Within GGA-PBEsol, trigonal Ca₄Cu₂Te₃ (space group P3̄m1, no. 164) is found to have a mass density of 4.62 g/cc, a formation energy ΔE_cp relative to the most competing phases of 63 meV per atom and a density of states at the Fermi energy of 0.13 per eV per atom. MgGaAlO4 (space group Imma) was studied in r²SCAN, where its ΔH_f equals -2.78 eV per atom. Ga7Se10 (space group R32) was studied in r²SCAN, where its ΔH_f equals -0.70 eV per atom. Within r²SCAN, monoclinic Bi₃₅GaIn₃₆O (space group Cm, no. 8) is found to have a ΔH_f of -0.05 eV per atom. Within r²SCAN, monoclinic ReSi₄W₇ (space group C2, no. 5) is found to have a H₂O adsorption energy (r2SCAN) of -1.08 eV, a NH₃ adsorption energy (r2SCAN) of -1.59 eV and a ΔE_ad(H₂O) − ΔE_ad(NH₃) from DFT with r²SCAN of 0.51 eV. Within r²SCAN, the (311) surface of MgWO4 (space group P-43m) (remark: may be polar) is found to have a specific surface energy of 0.71 J/m2. The (101̄7) surface of rhombohedral BrCa₂N (space group R3̄m, no. 166) was studied in r²SCAN, where its specific surface energy equals 0.56 J/m2. triclinic Al₆FHNa₈O₂₆Si₆ (space group P1, no. 1) was studied in r²SCAN, where its G-modulus equals 32 GPa and its modulus of elasticity equals 79 GPa. rhombohedral Bi₈Mo₇S₁₂Se₁₄ (space group R3, no. 146) was studied in r2SCAN+rVV10, where its calculated band gap equals 0.50 eV. Cs4SnS4 (space group P-43n) was studied in the study of doping limits (r2SCAN+rVV10, against HSE06's band edges), where its p-type doping limit above the VBM equals 0.11 eV. Within r2SCAN+rVV10, monoclinic GdNbSc₂₂Se₂₄Te₁₂ (space group Pm, no. 6) is found to have a magnetic moment of 0.00 μB per atom. Within r²SCAN, monoclinic AlO₄ScZn (space group P2/m, no. 10) is found to have a G-modulus of 77 GPa and a modulus of elasticity of 203 GPa. trigonal B₅Nb₂PtRe (space group P3̄m1, no. 164) was studied in r²SCAN, where its bulk modulus equals 288 GPa. Na4LiF5 (space group I4/m) was studied in r2SCAN+rVV10, for its lowest face, where its surface energy equals 0.43 J/m2 and its ionisation potential (IP) of the facet equals 7.25 eV. triclinic F₇GaNi (space group P1̄, no. 2) was studied in r2SCAN+rVV10, where its largest local moment equals 0.58 μ_B and its spontaneous magnetization equals 0.00 T. The (001) surface of tetragonal FNaO₄Sr₄ (space group I4/m, no. 87) was studied in GGA-PBEsol, where its specific surface energy equals 0.53 J/m2. Within r2SCANh, orthorhombic CoO₄V (space group Cmcm, no. 63) is found to have a calculated band gap of 2.44 eV. tetragonal Al₂CO (space group I4̄2d, no. 122) was studied in HSE, where its bulk modulus K at the HSE06 level equals 168 GPa, its shear modulus calculated with the HSE06 hybrid functional equals 86 GPa and its modulus of elasticity (HSE06) equals 221 GPa. rhombohedral As₂Ga₂Se₅Sr₆ (space group R3̄m, no. 166) was studied in r2SCAN+rVV10, where its magnetic moment equals 0.00 μB per atom. schafarzikite-type MgO₄Sb₂ was studied in HSE, where its calculated band gap equals 3.42 eV. PdTi8As4Te8 (space group R-3m) was studied in r²SCAN, where its G-modulus equals 34 GPa and its modulus of elasticity equals 87 GPa. Within r2SCAN+rVV10, the (100) surface of cubic Cu₃Po₄Ta (space group P4̄3m, no. 215) is found to have an ionisation energy of 4.23 eV. trigonal Al₉Ba₆Zn (space group P3m1, no. 156) was studied in r²SCAN, where its V/N equals 29.3 A^3/atom. Within the study of adsorption in HSE06 (starting from r2SCAN's structures), the (010) surface of triclinic CuO₄W (space group P1̄, no. 2) (slab: large) is found to have an OH adsorption energy (HSE06) of 2.49 eV. tetragonal Ba₄Mo₃O₁₀ (space group I4/mmm, no. 139) was studied in r2SCAN+U, where its V/N equals 14.6 A^3/atom. Within r²SCAN, the (210) surface of cubic CaGa₄Rh₈Sc₃ (space group Pm3̄m, no. 221) is found to have a specific surface energy of 1.76 J/m2. Within r²SCAN, the (112̄0) surface of hexagonal Au₂GaMg (space group P6₃/mmc, no. 194) is found to have a specific surface energy of 1.00 J/m2. Within r²SCAN, the (001) surface of WPt3 (space group Pmmn) is found to have a WF of 5.28 eV. triclinic Al₁₉Ga₂LaNa₂NiO₃₅ (space group P1̄, no. 2) was studied in r²SCAN, where its ΔH_f equals -3.07 eV per atom. orthorhombic LaSi (space group Cmcm, no. 63) was studied in GGA-PBEsol, where its mass density equals 5.61 g/cc, its formation energy ΔE_cp relative to the most competing phases equals 15 meV per atom and its density of states at the Fermi energy equals 0.80 per eV per atom. When LaSi (Pnma) is measured, the density is 5.43 g/cm³ (X-ray). Within an estimate of Ce³⁺'s light (r2SCAN+U ΔSCF and a learned potential's force constants, scaled to measurement), tetragonal Al₂CaLi₂N₂O₂ (space group P4₂/m, no. 84) is found to have an estimated E_em (Ce³⁺, 5d→4f) of 2.32 eV. LaYRu4Si4 (space group Cmmm) was studied in r²SCAN, where its average energy of a set of vacancies equals 2.98 eV.